At the GGA-PBEsol level, the band of the Si-O stretch of OH bonded to Si (mixed with the motion of the slab's own bonds; bend of OH bonded to Si; the higher in wavenumber of 2 such; 4 modes per cell) at the reacting site before the step Ga-O-H* + HfCl4 → Ga-O-HfCl3* + HCl (earlier: GaMe3 binds at O-H and loses Me as CH4, then H2O replaces the grafted group's Me with OH, releasing CH4 (twice)) on α-cristobalite SiO2(101) slab bearing 4.9 single silanols (≡Si-OH) per square nanometer of surface (1.6 nm² cell) (remark: not checked against measurements; another conformer than in r2SCAN+rVV10; rough, from few k-points) shows an IR band intensity per simulation cell (sum over both field directions parallel to the surface) of 360 km/mol.